{"compound": "C24H16N2", "space_group": "P-1, No. 2", "method": "r2SCAN+rVV10", "principal EFG component V_zz at the N site [×10²¹ V/m²]": -7.77, "EFG asymmetry parameter η at the N site": 0.09, "absolute value of eQV_zz/h at the nitrogen nucleus [MHz]": 3.84, "position of the highest-frequency peak in the nitrogen NQR spectrum [MHz]": 2.97}
{"compound": "CsCaPdF6", "space_group": "Imma, No. 74", "method": "HSE", "computed minimum direct band gap [eV]": 3.16}
{"compound": "YScO2Se", "space_group": "P21/m, No. 11", "method": "r²SCAN", "single-crystal elastic constant C46 [GPa]": -11.8}
{"compound": "Y3AuO", "space_group": "Cmcm, No. 63", "method": "r²SCAN", "hyperbolic window width [eV]": 0.00, "average imaginary part of the interband relative permittivity (800–2500 nm)": 27}